Calculated properties

- rhombohedral NbZrC₂(0001) surface (R3̄m, rhombohedral), terminated by a half-occupied layer of Zr, with C beneath: r2SCAN tensile surface stress τ averaged over in-plane directions 1.7 N/m
- Ag3F8 (P21/c), (10-1) surface, ending in AgF3 over half a plane of F and Ag: r2SCAN tensile surface stress τ averaged over in-plane directions -0.1 N/m
- CaPt4Au (F-43m), (100) surface, ending in half a plane of Au over 2 Pt: r2SCAN tensile surface stress τ averaged over in-plane directions 1.5 N/m
- tetragonal PtPdYSi₂(100) surface (P4/nmm, tetragonal), PtPdYSi2-terminated, with PtPdYSi2 beneath: r2SCAN tensile surface stress τ averaged over in-plane directions 2.2 N/m
- YRh2Si2 (I4/mmm), (103) surface, ending in Rh over Si: r2SCAN tensile surface stress τ averaged over in-plane directions 0.2 N/m
- Sr4Ca5 (I4/mmm), (100) surface, ending in half a plane of Sr2Ca over 2 Ca: r2SCAN tensile surface stress τ averaged over in-plane directions 0.2 N/m
- cubic AlRh₂Sc(111) surface (Fm3̄m, cubic), terminated by a half-occupied layer of Sc, with Rh beneath: r2SCAN tensile surface stress τ averaged over in-plane directions 2.5 N/m
- orthorhombic PuSi(210) surface (Pnma, orthorhombic), Si-terminated, with Pu beneath: r2SCAN tensile surface stress τ averaged over in-plane directions 0.9 N/m
- orthorhombic PtScGe(001) surface (Pnma, orthorhombic), Sc-terminated, with PtGe beneath: r2SCAN tensile surface stress τ averaged over in-plane directions 1.0 N/m
- tetragonal Hf₂Sc₃Si₄(100) surface (P4₁2₁2, tetragonal), Si-terminated, with a half-occupied layer of Sc₂Hf₂ and ScHfSi beneath: r2SCAN tensile surface stress τ averaged over in-plane directions 1.4 N/m
- monoclinic C₂H₅AgN₂O₅(010) surface (P2₁/c, monoclinic), Ag-terminated, with O beneath: r2SCAN+rVV10 tensile surface stress τ averaged over in-plane directions -0.1 N/m
- hexagonal PbRbIO₆(101̄0) surface (P6₃22, hexagonal), terminated by Pb (out of PbI), with 2 O, 2 O, I (out of PbI) and 2 O beneath: r2SCAN tensile surface stress τ averaged over in-plane directions 0.3 N/m
- orthorhombic Nb₁₆Ba₃O₂₃(010) surface (Cmmm, orthorhombic), BaO₅-terminated, with 2 Nb beneath: r2SCAN tensile surface stress τ averaged over in-plane directions 2.1 N/m
- orthorhombic RuSm₃(100) surface (Pnma, orthorhombic), terminated by 2 Sm, with Ru beneath: r2SCAN tensile surface stress τ averaged over in-plane directions 1.5 N/m
- monoclinic C₉H₇AgBF₄N₇(100) surface (P2₁/m, monoclinic), terminated by 2 H, with 2 H, 2 C (out of C₄N₂), 2 C, 2 C, 3 N, 2 H, C₂N₂ (out of C₄N₂), F and F beneath: r2SCAN+rVV10 tensile surface stress τ averaged over in-plane directions -0.1 N/m
- KAuO2 (Pmmm), (001) surface, ending in half a plane of K over O: r2SCAN tensile surface stress τ averaged over in-plane directions -0.1 N/m